Calculations on ordered SnS0.5Se0.5 (space group No. 11) with rev-vdW-DF2 yield a mean distance between the tin site and the 3 closest atoms of 2.746 angstrom.
With r²SCAN+rVV10, we obtain for ordered SnSe0.5Te0.5 (space group No. 11) a mean distance between the tin site and the 3 closest atoms of 2.874 angstrom.